1. Cu6AuGe2 (#189): r²SCAN calculated E_gap 0.0 eV
2. Rb2Er2HfTe6 (#12): HSE06 (remark: 4f levels left out) calculated E_gap 1.4 eV